Calculated properties

compound  symmetry  case  method  remark  result
Sc2SrSnO6  R3  -  r2SCAN  doubtful  hole effective mass (harmonic mean over directions) 2.449 mₑ
Ba4GeP  P4/mmm  +1.8% shear strain between [110] and [001]  r2SCAN+SOC  -  electronic density of states near the Fermi level (within about 0.2 eV) 0.627 states/eV per atom; energy difference ΔE with respect to the unstrained lattice 0.296 meV per atom; shearing stress 0.131 GPa
Ba2SrCaCu  P4/mmm  same cell size and shape as Ba2SrCaAg  PBEsol  -  product of resistivity and electron mean free path along the c direction 35.78 10⁻¹⁶ Ω m²
VRh7  Fm-3m  -  PET-MAD-S 1.6 (machine-learned potential)  -  ΔHf -0.21 eV atom⁻¹
NiSnO3 (nickel stannate)  R-3  -2.25% uniaxial deformation along [11-20], cell otherwise fixed  PET-OMat-S (machine-learned potential)  -  lowest Γ-point phonon frequency excluding acoustic modes (imaginary reported as negative) 140.4 cm^-1
Rh3Pt  I4/mmm  -  HISS  -  electronic density of states near the Fermi level (within about 0.2 eV) 0.909 states/eV per atom; mean Fermi velocity ⟨vF⟩ 5.626 10⁵ m/s
1T-NbSe2  P-3m1  +1.8% shear strain between [11-20] and [0001]  BEEF-vdW  -  electronic density of states near the Fermi level (within about 0.2 eV) 0.641 states/eV per atom; mean Fermi velocity ⟨vF⟩ 4.262 10⁵ m/s; energy difference ΔE with respect to the unstrained lattice 0.154 meV per atom; shearing stress 0.110 GPa
BiInO3 (bismuth indate)  Pmc21  -  LAK  doubtful: it includes the strain energy of another functional's geometry  ΔHf -1.60 eV atom⁻¹